Computed values

lanthanum metaborate (space group C2, #5) | DFT-r2SCAN | theoretical density 4.35 g/cm^3 | ΔE vs. competing phases 59 meV/atom | energy of cohesion 6.88 eV per atom [expt.: LaB3O6 (C2/c): density = 4.219 g/cm³ (single crystal, calculated from X-ray cell)]
B₂C₂Nb₃ (space group R3̄m, #166) | rev-vdW-DF2 | volume 10.3 Å3/atom
Ag₂CdSe₄Sn (space group Pc, #7) | DFT-r2SCAN | lattice thermal conductivity κ_a at room temperature from r2SCAN BTE calculations 0.54 W/m-K | b-axis κ_l at room temperature obtained by solving the BTE with the r²SCAN functional 0.52 W/m-K | c-axis lattice thermal conductivity at room temperature from the Boltzmann transport equation with r2SCAN 0.60 W/m-K | thermal-conductivity-weighted median phonon mean free path at room temperature from r2SCAN BTE calculations 24.6 nm | average lattice thermal conductivity κ_L at room temperature without isotope scattering (Boltzmann transport equation, r2SCAN) 0.55 W/m-K | Γ_4ph/Γ_total of heat-carrying phonons at room temperature (r2SCAN, BTE) 32.7 %
In₆O₁₂PbTl (space group R3̄, #148) | DFT-r2SCAN | theoretical density 7.78 g/cm^3 | ΔE vs. competing phases 106 meV/atom | energy of cohesion 4.19 eV per atom | N(E_F) 0.08 per eV per atom
O₅SrTi₂ (space group Cmmm, #65) | DFT-r2SCAN | theoretical density 4.75 g/cm^3 | ΔE vs. competing phases 68 meV/atom | energy of cohesion 6.51 eV per atom
AsIMgZn (space group R3̄m, #166) | DFT-r2SCAN | theoretical density 4.80 g/cm^3 | ΔE vs. competing phases 7 meV/atom | energy of cohesion 2.55 eV per atom
AsSTh (space group P4/nmm, #129) | r2SCAN+rVV10 | volume 22.3 Å3/atom
TmAgGeTe3 (space group P3m1) | r2SCAN+rVV10 | smallest principal value of the conduction-band effective mass tensor 0.64 m0 | m*_e along the heaviest axis 0.68 m0 | vertical energy gap from the conduction band edge to the next band up 0.36 eV | minimum interband spacing to the next-higher band over near-edge electron states 0.33 eV | absolute CBM offset between spin channels 0.00 eV | m_h* along the lightest direction 0.29 m0
Cu₂Ga₂Nd (space group I4/mmm, #139) | DFT-r2SCAN | electrical resistivity due to phonon scattering at room temperature in the direction of highest conductivity, calculated with r²SCAN 17.46 micro-ohm cm | resistivity anisotropy ρ_max/ρ_min (r2SCAN) 1.40 | phonon-limited resistivity at 77 K from the Ziman formula (r2SCAN) 4.43 micro-ohm cm | r2SCAN phonon-limited TCR at room temperature 0.346 % per K | Drude scattering time τ at room temperature 6.6 fs | intraband plasma energy at the r2SCAN level 5.88 eV
GeSi₅ (space group I4̄m2, #119) | r2SCAN+rVV10 | formation energy 0.01 eV per atom
CdMgSb₄ (space group F222, #22), temperature: 600, bands: hse06, doping: 19 | r2SCAN's bands fitted to HSE06's (with spin-orbit coupling) | HSE06+SOC band gap of the bands used (negative for band overlap) 0.93 eV
B₁₂Sc₂Ti₃Y (space group P6/mmm, #191), substrate: SiC(0001) | DFT-r2SCAN | lattice mismatch strain on 4H-SiC(0001) (best simple match) 0.5 % | in-plane strain for the best match to a 4H-SiC(0001) substrate without symmetry breaking 0.5 % | ε_misfit on 4H-SiC(0001) (best simple match with symmetry retained) 0.5 % | smallest commensurate supercell area on 4H-SiC(0001) with strain ≤ 2% 8 Å²
BeO₂V (space group P3m1, #156) | r2SCAN+U | modulus of elasticity in shear 90 GPa | E 231 GPa
O₄Sc₅ (space group P3̄m1, #164) | DFT-r2SCAN | volume 12.5 Å3/atom
yttrium oxytelluride (space group P3̄m1, #164), temperature: 300 | Boltzmann equation in the hybrid HSE06 | direction-averaged lattice thermal conductivity κ_lat at room temperature from the HSE06 phonon BTE 9.93 W/m-K | lowest directional lattice thermal conductivity at room temperature from the Boltzmann transport equation with HSE06 9.35 W/m-K | lattice thermal conductivity anisotropy ratio κ_max/κ_min at room temperature (BTE, HSE06) 1.09 | average phonon linewidth-to-frequency ratio at room temperature from the Boltzmann transport equation with HSE06 1.80 % | off-diagonal share of the lattice thermal conductivity at room temperature in an HSE06 BTE calculation 1.00 %
C₃Nb₂Ti (space group Immm, #71) | isotropic Eliashberg theory in r2SCAN | superconducting critical temperature T_c (isotropic Migdal–Eliashberg, r2SCAN) 7.4 K